Calculated properties

Crystal & Symmetry & System & Method & Vacuum work function [eV] \\
\hline
Ru$_3$Mo & #187 & (0001) face, Ru termination above Mo & r2SCAN & 4.6 \\
CsNi2F6 & Fd-3m & (110) surface, ending in half a plane of F over Ni & r2SCAN & 6.7 \\
Mo$_5$Ta$_3$ & #71 & (011) face, Mo termination above Mo, Ta, Mo and Mo & r2SCAN & 4.3 \\
BiSnPd$_2$Ba & #11 & (001) face, a half layer of Ba termination above Sn & r2SCAN+rVV10 & 2.1 \\
SnPd$_2$Y & #225 & (111) face, Y termination above Pd & r2SCAN & 2.6 \\
Zn$_6$Pr$_2$Ge$_3$ & #189 & (10$\bar{1}$0) face, Ge termination above Pr & r2SCAN & 3.4 \\
HoCo₂Ge₂(001) surface & I4/mmm & Ge termination above 2 Co & r2SCAN & 4.7 \\
Sn$_3$Yb & #221 & (100) face, a half layer of Sn termination above YbSn & r2SCAN & 4.3 \\